Ti2Mo8AlNi [P-1], at 9 GPa by r2SCAN meta-GGA -> distance from Al to its farthest first-shell neighbor 3.145 Å, ΔV/V0 -3.940 %
Al2Mo3C [P4132, cubic] by r2SCAN meta-GGA (remark: doubtful: a reported test of magnetic order or of stability may not show what is said of it) -> distance from Al to its farthest first-shell neighbor 2.911 Å
Al2MnGe [Cmcm, orthorhombic] by GGA-PBEsol -> distance from Al to its farthest first-shell neighbor 3.030 Å
Ga7AlN8 [Cm], at 4 GPa by r2SCAN meta-GGA -> distance from Al to its farthest first-shell neighbor 1.895 Å, ΔV/V0 -1.917 %
AlCu3Pt [Imm2, orthorhombic] by r2SCAN meta-GGA -> distance from Al to its farthest first-shell neighbor 2.875 Å
Al2CuIr [Cmme, orthorhombic] by r2SCAN meta-GGA -> distance from Al to its farthest first-shell neighbor 3.105 Å
Ag3Au5Al6 [Amm2], at 7.5 GPa by r2SCAN meta-GGA -> distance from Al to its farthest first-shell neighbor 3.368 Å, ΔV/V0 -5.458 %
Al6Ag6WMoTi2 [Fmmm, orthorhombic], +2.4% axial strain in the [010] direction by GGA-PBEsol -> distance from Al to its farthest first-shell neighbor 2.924 Å, average Poisson strain -0.826 %